Simulation summary

crystal	space group	system	method	remark	result
Cu2Al3	P-3m1	0.2 at.% excess Cu	r2SCAN + dilute-defect thermodynamics	this method missed its lab check on diffusion in compounds	Q_eff(V_Al, ⟂ c, 300 °C) = E_f + Em 1.22 eV; effective activation energy for Al interstitial-mediated diffusion in the basal plane at 300 °C (formation + migration) 2.17 eV; effective activation energy for Cu interstitial-mediated diffusion in the basal plane at 300 °C (formation + migration) 1.62 eV
Zr4Al3	P6/mmm	Al excess of 0.2 at.%	r2SCAN + dilute-defect thermodynamics	this method missed its lab check on diffusion in compounds; a lower path may exist	apparent activation energy for diffusion parallel to c by the Al vacancy mechanism at 300 °C, formation and migration energies combined 9.81 eV; apparent activation energy for diffusion parallel to c by the Al interstitial mechanism at 300 °C, formation and migration energies combined 4.52 eV; apparent activation energy for diffusion parallel to c by the Zr interstitial mechanism at 300 °C, formation and migration energies combined 6.50 eV
titanium trialuminide	I4/mmm	tetragonal D0_22, Ti excess of 0.2 at.%	PBEsol + dilute-defect thermodynamics	the same calculation in r2SCAN missed its lab check on diffusion in compounds	apparent activation energy for diffusion parallel to c by the Al vacancy mechanism at 300 °C, formation and migration energies combined 3.22 eV; effective activation energy for diffusion along c via the Al antisite-vacancy pair at 300 °C (formation + migration) 9.04 eV; effective activation energy for diffusion along c via the Ti antisite-vacancy pair at 300 °C (formation + migration) 3.50 eV; apparent activation energy for diffusion parallel to c by the Al interstitial mechanism at 300 °C, formation and migration energies combined 4.18 eV; apparent activation energy for diffusion parallel to c by the Ti interstitial mechanism at 300 °C, formation and migration energies combined 4.51 eV
Cu3Al	Pmmn	0.2 at.% excess Cu, with the a axis shorter than b	RPBE + dilute-defect thermodynamics	the same calculation in r2SCAN missed its lab check on diffusion in compounds	apparent activation energy for diffusion parallel to c by the Al vacancy mechanism at 300 °C, formation and migration energies combined 4.72 eV; apparent activation energy for diffusion parallel to c by the Cu vacancy mechanism at 300 °C, formation and migration energies combined 1.69 eV; apparent activation energy for diffusion parallel to c by the Cu interstitial mechanism at 300 °C, formation and migration energies combined 2.92 eV
Al2Lu	Fd-3m	0.2 at.% excess Lu	r2SCAN + dilute-defect thermodynamics	this method missed its lab check on diffusion in compounds	Q_eff (E_f + Em) for diffusion via Al vacancies at 300 °C 1.98 eV; Q_eff (E_f + Em) for diffusion via Lu vacancies at 300 °C 3.97 eV; Ea = E_f + Em for diffusion mediated by Al antisite-vacancy pairs at 300 °C, effective value 7.98 eV; Ea = E_f + Em for diffusion mediated by Lu antisite-vacancy pairs at 300 °C, effective value 2.03 eV; Q_eff for diffusion via divacancies at 300 °C, E_f + Em 4.74 eV; Arrhenius activation energy of diffusion by Al interstitials at 300 °C, including defect formation and migration 4.89 eV
Ni2Al3	P-3m1	Al excess of 0.2 at.%	RPBE + dilute-defect thermodynamics	the same calculation in r2SCAN missed its lab check on diffusion in compounds	apparent activation energy for diffusion parallel to c by the Al vacancy mechanism at 300 °C, formation and migration energies combined 3.70 eV; apparent activation energy for diffusion parallel to c by the Ni vacancy mechanism at 300 °C, formation and migration energies combined 2.79 eV
HfAl	Cmcm	Hf excess of 0.2 at.%	RPBE + dilute-defect thermodynamics	the same calculation in r2SCAN missed its lab check on diffusion in compounds	apparent activation energy for diffusion parallel to c by the Al vacancy mechanism at 300 °C, formation and migration energies combined 2.30 eV; apparent activation energy for diffusion parallel to c by the Hf vacancy mechanism at 300 °C, formation and migration energies combined 4.92 eV; effective activation energy for diffusion along c via the Hf antisite-vacancy pair at 300 °C (formation + migration) 2.04 eV; apparent activation energy for diffusion parallel to c by the Al interstitial mechanism at 300 °C, formation and migration energies combined 4.99 eV; apparent activation energy for diffusion parallel to c by the Hf interstitial mechanism at 300 °C, formation and migration energies combined 4.50 eV
Ni5Al3	Cmmm	0.2 at.% Ni excess, a < b	PBEsol + dilute-defect thermodynamics	the same calculation in r2SCAN missed its lab check on diffusion in compounds	apparent activation energy for diffusion parallel to c by the Al vacancy mechanism at 300 °C, formation and migration energies combined 2.61 eV; apparent activation energy for diffusion parallel to c by the Ni vacancy mechanism at 300 °C, formation and migration energies combined 3.09 eV; effective activation energy for diffusion along c via the Al antisite-vacancy pair at 300 °C (formation + migration) 3.90 eV; apparent activation energy for diffusion parallel to c by the Ni interstitial mechanism at 300 °C, formation and migration energies combined 3.98 eV
Al8Mo3	C2/m	0.2 at% Mo above stoichiometry, axes chosen so that β = 101°	PBEsol + dilute-defect thermodynamics	the same calculation in r2SCAN missed its lab check on diffusion in compounds	sum of effective vacancy formation and migration energies for Al vacancy diffusion along b at 300 °C 2.28 eV; effective activation energy for diffusion via Al interstitials along the b axis at 300 °C (formation + migration) 4.36 eV
CuAl	C2/m	0.2 at% Al above stoichiometry, axes chosen so that β = 125°	r2SCAN + dilute-defect thermodynamics	this method missed its lab check on diffusion in compounds	sum of effective vacancy formation and migration energies for Al vacancy diffusion along b at 300 °C 2.01 eV; sum of effective vacancy formation and migration energies for Cu vacancy diffusion along b at 300 °C 1.62 eV; effective activation energy for diffusion via Al interstitials along the b axis at 300 °C (formation + migration) 1.57 eV; effective activation energy for diffusion via Cu interstitials along the b axis at 300 °C (formation + migration) 2.14 eV